Computed values

GGA-PBEsol run on Li2AcBSe3S (Cm) finished: isotropic aggregate V_P = 4.295 km/s, v_t (polycrystal) = 2.379 km/s, elastic Debye temperature θ_D = 288.6 K
MACE-MPA-0 (machine-learned potential) run on KPd2H (Fd-3m) finished: isotropic aggregate V_P = 3.749 km/s, v_t (polycrystal) = 1.676 km/s, elastic Debye temperature θ_D = 215.8 K
GGA-PBEsol run on CaMg2Al6C6 (P-31m) finished: isotropic aggregate V_P = 9.486 km/s, v_t (polycrystal) = 5.811 km/s, elastic Debye temperature θ_D = 835.4 K
GGA-PBEsol run on Al2Ga2GeSb2Te (C2) finished: isotropic aggregate V_P = 4.374 km/s, v_t (polycrystal) = 2.482 km/s, elastic Debye temperature θ_D = 271.6 K
GGA-PBEsol run on Cu2HgBr2ClI (P1) finished: isotropic aggregate V_P = 2.323 km/s, v_t (polycrystal) = 1.188 km/s, elastic Debye temperature θ_D = 131.5 K
HSE run on Pd4Cu2InSn (Cmmm) finished: isotropic aggregate V_P = 4.497 km/s, v_t (polycrystal) = 2.177 km/s, elastic Debye temperature θ_D = 293.0 K
PET-OMat-S (machine-learned potential) run on LaAu4Sb (F-43m) finished: isotropic aggregate V_P = 2.827 km/s, v_t (polycrystal) = 0.747 km/s, elastic Debye temperature θ_D = 90.41 K
GGA-PBEsol run on Mn2Ni3Cu (P4/mmm) finished: isotropic aggregate V_P = 5.961 km/s, v_t (polycrystal) = 3.293 km/s, elastic Debye temperature θ_D = 493.0 K